Q: What does r2SCAN ΔSCF on r2SCAN+rVV10 geometries give for a Ta atom (bonded to 5 Cl, and to O of the surface) of intact adsorbed TaCl5 on clean monoclinic HfO2(001) surface (θ = 0.95 nm⁻²) (remark: not checked against measurements; the surface is metastable, as it has a lower form; at best metastable, as a reacted form is lower; less sure for a transition metal in a compound)?
A: The tantalum 4f7/2 core-electron binding energy shift (ΔCEBE) from Ta bonded to 5 Cl in gaseous TaCl5 is -1.33 eV, the initial-state Ta 4f7/2 chemical shift referenced to Ta bonded to 5 Cl atoms in the free TaCl5 molecule is 0.09 eV and the Ta 4f7/2 BE shift due to final-state effects, referenced to Ta with 5 bonded Cl neighbors in TaCl5 vapor is -1.42 eV.

Task: estimate the PBEsol ΔSCF on r2SCAN+rVV10 geometries result for a surface Ta atom (bonded to 5 O, and to Cl of the adsorbate; 1.9 Å below the adsorbate-free surface's top heavy atom) beside reacted HCl (split into Cl (on Ta) and H (on O)) on amorphous Ta2O5 surface at a coverage of 4.7 OH per nm² (θ = 0.79 nm⁻²) (remark: its lab check passed, but had no case like this; one small patch, and a learned potential made the glass; the surface is metastable, as it has a lower form; other products may be lower; less sure for a transition metal in a compound).
Answer: Ta 4f7/2 chemical shift referenced to the substrate's own Ta 4f7/2 line 0.04 eV